1. α-cristobalite SiO2(101) with a single-silanol density of 4.9 nm⁻², band of the C-C stretch of CH3 bonded to C (the lower in wavenumber of 2 such; 2 modes per cell) at the reacting site after the step O-SiMe3* + [AlMe2(OiPr)]2 → O-Al2Me3(OiPr)2* + SiMe4 (earlier: SiMe3(NMe2) binds at O-H and loses NMe2 as HNMe2), 1.6 nm² surface cell: DFT (PBEsol) (remark: the product may have lower forms) average length of the stretching bonds 1.514 Å